We ran r²SCAN+rVV10 on Mg1 S16 Ti8 (P-3m1) and found that its shear modulus is 33.9 GPa, its E-modulus is 82.7 GPa, its Poisson's coefficient ν is 0.22, its mass density is 3.21 g/cm³, its bulk modulus of elasticity is 43.2 GPa and its elastic anisotropy index Aᵁ is 2.3. We ran r²SCAN+rVV10 on C12H13CdCl2N5 (P-1) and found that its shear modulus is 7.0 GPa, its E-modulus is 18.3 GPa, its Poisson's coefficient ν is 0.31, its mass density is 1.97 g/cm³, its bulk modulus of elasticity is 14.4 GPa and its elastic anisotropy index Aᵁ is 1.6. When Ti2TaRh (P4/mmm) is calculated with DFT-r2SCAN, the shear modulus is 71.5 GPa, the E-modulus is 189 GPa, the Poisson's coefficient ν is 0.32, the mass density is 9.85 g/cm³, the bulk modulus of elasticity is 179 GPa and the elastic anisotropy index Aᵁ is 0.43. We ran DFT-r2SCAN on Bi1 F6 Li1 (R-3) and found that its shear modulus is 18.9 GPa, its E-modulus is 43.0 GPa, its Poisson's coefficient ν is 0.14, its mass density is 5.18 g/cm³, its bulk modulus of elasticity is 18.1 GPa and its elastic anisotropy index Aᵁ is 1.2.